## fcc nickel, hafnium substitutional, 1-in-27 replacement
LDA results
remark: doubtful
net spin moment of the cell: 12.04 μB